Calculated properties

ruthenium tetroxide [C2/c] by HSE06+D3 -> shortest distance from Ru to its first shell of neighbours 1.670 Å, longest distance from Ru to its first shell of neighbours 1.670 Å
Ru4Cu3Al3 [Cm] by r²SCAN -> shortest distance from Ru to its first shell of neighbours 2.555 Å, longest distance from Ru to its first shell of neighbours 2.888 Å
Ru4Rh2NiAl7 [C2/m] by r²SCAN -> shortest distance from Ru to its first shell of neighbours 2.530 Å, longest distance from Ru to its first shell of neighbours 2.992 Å
Mn2Ru5RhGa4 [Cm] by PBEsol (remark: not the ground state) -> shortest distance from Ru to its first shell of neighbours 2.521 Å, longest distance from Ru to its first shell of neighbours 2.997 Å